{"formula": "ferroelectric orthorhombic hafnium oxide", "case": "tantalum atom occupying a hafnium lattice site, μ_tot(q = +1) = 0 μB, μ_tot(q = 0) = 1 μB", "xc": "DFT-r2SCAN", "remark": "such values missed their lab check", "reorganization energy in charge state +1, from the optimized geometry of charge state 0 [eV]": 0.84, "HR factor, q = +1, starting at the q = 0 geometry": 16, "effective harmonic phonon energy of the q = +1 potential energy curve in the +1/0 configuration coordinate diagram [meV]": 46, "reorganization energy in charge state 0, from the optimized geometry of charge state +1 [eV]": 0.76, "HR factor, q = 0, starting at the q = +1 geometry": 15, "effective harmonic phonon energy of the q = 0 potential energy curve in the +1/0 configuration coordinate diagram [meV]": 43}
{"formula": "monoclinic IGZO (InGaZnO4)", "sg": "P2/m", "case": "nitrogen atom occupying an oxygen lattice site, cations ordered, O site, first shell of 3 In + 1 Zn with mean distance 2.12 Å, m_tot = 1 μB at q = +4 and 2 μB at q = +3, metastable (not lowest-energy) state at q = +3", "xc": "DD-r2SCAN", "remark": "it has rearranged away from the named sites; one charge is never the lowest (negative U); an unsure charge correction; from an extrapolated curve; such values missed their lab check", "reorganization energy in charge state +3, from the optimized geometry of charge state +4 [eV]": 0.97, "HR factor, q = +3, starting at the q = +4 geometry": 40}
{"formula": "α-alumina", "sg": "R-3c", "case": "oxygen monovacancy, μ_tot(q = 0) = 0 μB, μ_tot(q = -1) = 1 μB", "xc": "HISS", "remark": "one charge is never the lowest (negative U); from an extrapolated curve; such values missed their lab check", "reorganization energy in charge state -1, from the optimized geometry of charge state 0 [eV]": 1.73, "HR factor, q = -1, starting at the q = 0 geometry": 39}
{"formula": "diamond cubic silicon", "case": "substitutional nickel dopant, μ_tot(q = -1) = 1 μB, μ_tot(q = -2) = 2 μB", "xc": "DFT-HSE06", "remark": "the spin is unsure; such values missed their lab check", "reorganization energy in charge state -1, from the optimized geometry of charge state -2 [eV]": 0.13, "HR factor, q = -1, starting at the q = -2 geometry": 6.2, "effective harmonic phonon energy of the q = -1 potential energy curve in the -1/-2 configuration coordinate diagram [meV]": 21, "reorganization energy in charge state -2, from the optimized geometry of charge state -1 [eV]": 0.13, "HR factor, q = -2, starting at the q = -1 geometry": 6.6, "effective harmonic phonon energy of the q = -2 potential energy curve in the -1/-2 configuration coordinate diagram [meV]": 20}
{"formula": "beta-silicon nitride", "case": "hafnium atom occupying a silicon lattice site, μ_tot(q = 0) = 0 μB, μ_tot(q = -1) = 1 μB", "xc": "HISS", "remark": "such values missed their lab check", "reorganization energy in charge state 0, from the optimized geometry of charge state -1 [eV]": 1.15, "HR factor, q = 0, starting at the q = -1 geometry": 27, "effective harmonic phonon energy of the q = 0 potential energy curve in the 0/-1 configuration coordinate diagram [meV]": 36, "reorganization energy in charge state -1, from the optimized geometry of charge state 0 [eV]": 0.90, "HR factor, q = -1, starting at the q = 0 geometry": 22, "effective harmonic phonon energy of the q = -1 potential energy curve in the 0/-1 configuration coordinate diagram [meV]": 34}
{"formula": "alpha-quartz SiO2", "sg": "P3221", "case": "Au on Si's site, net spin 2 μB at charge +1 and 1 μB at charge 0", "xc": "DFT-r2SCAN", "remark": "from an extrapolated curve; such values missed their lab check", "reorganization energy in charge state +1, from the optimized geometry of charge state 0 [eV]": 0.65}
{"formula": "4H-silicon carbide", "case": "hydrogen interstitial, μ_tot(q = +1) = 0 μB, μ_tot(q = 0) = 1 μB", "xc": "DFT-HSE06", "remark": "one charge is never the lowest (negative U); from an extrapolated curve; such values missed their lab check", "reorganization energy in charge state 0, from the optimized geometry of charge state +1 [eV]": 1.40}
{"formula": "wurtzite GaN", "sg": "P63mc", "case": "Sc on Ga's site next to interstitial H, net spin 1 μB at charge 0 and 0 μB at charge -1", "xc": "DFT-HSE06", "remark": "one charge is never the lowest (negative U); the pair isn't bound at some charges; such values missed their lab check", "reorganization energy in charge state 0, from the optimized geometry of charge state -1 [eV]": 0.80, "HR factor, q = 0, starting at the q = -1 geometry": 18, "effective harmonic phonon energy of the q = 0 potential energy curve in the 0/-1 configuration coordinate diagram [meV]": 40, "reorganization energy in charge state -1, from the optimized geometry of charge state 0 [eV]": 1.08, "HR factor, q = -1, starting at the q = 0 geometry": 21, "effective harmonic phonon energy of the q = -1 potential energy curve in the 0/-1 configuration coordinate diagram [meV]": 47}
{"formula": "beta-Ga2O3", "sg": "C2/m", "case": "C on O's site, on the O site with 3 Ga neighbours at a mean 1.91 Å, net spin 1 μB at charge +3 and 0 μB at charge +2, in a metastable form at charge +2", "xc": "DFT-r2SCAN", "remark": "it has rearranged away from the named sites; one charge is never the lowest (negative U); a lower electronic state was found; such values missed their lab check", "reorganization energy in charge state +3, from the optimized geometry of charge state +2 [eV]": 1.45, "HR factor, q = +3, starting at the q = +2 geometry": 54, "effective harmonic phonon energy of the q = +3 potential energy curve in the +3/+2 configuration coordinate diagram [meV]": 23, "reorganization energy in charge state +2, from the optimized geometry of charge state +3 [eV]": 1.49, "HR factor, q = +2, starting at the q = +3 geometry": 39, "effective harmonic phonon energy of the q = +2 potential energy curve in the +3/+2 configuration coordinate diagram [meV]": 34}
{"formula": "w-aluminum nitride", "case": "aluminum monovacancy, total magnetic moment 1 μB for q = -2 and 0 μB for q = -3, metastable configuration at q = -2", "xc": "HISS", "remark": "such values missed their lab check", "reorganization energy in charge state -2, from the optimized geometry of charge state -3 [eV]": 0.89, "HR factor, q = -2, starting at the q = -3 geometry": 14, "effective harmonic phonon energy of the q = -2 potential energy curve in the -2/-3 configuration coordinate diagram [meV]": 57, "reorganization energy in charge state -3, from the optimized geometry of charge state -2 [eV]": 0.93, "HR factor, q = -3, starting at the q = -2 geometry": 14, "effective harmonic phonon energy of the q = -3 potential energy curve in the -2/-3 configuration coordinate diagram [meV]": 61}